Crystal & Space group & Theory & Remark & E$_f$ [eV per atom] \\
\hline
MgHg$_5$Se$_6$ (magnesium mercury selenide) & R32 & SevenNet-l3i5 (machine-learned potential) & - & -0.29 \\
CsScSSe & R3m & HSE06 & - & -1.82 \\
Au$_3$AgBi$_2$In$_2$ intermetallic & Fmmm & PBEsol & - & 0.01 \\
Ti3Co5Al4 & Pmm2 & PET-OMat-S (machine-learned potential) & - & -0.41 \\
ScCr2B6 & P6/mmm & LDA & doubtful: it includes the strain energy of another functional's geometry & -0.54 \\
RhCu$_3$Al$_4$ intermetallic & P4/mmm & MACE-MPA-0 (machine-learned potential) & - & -0.41 \\
InZr$_4$TiN$_4$ (indium zirconium titanium nitride) & Cm & PBEsol & - & -1.01 \\
SnSi$_4$O$_9$ & C2 & SCAN+rVV10 & - & -2.78 \\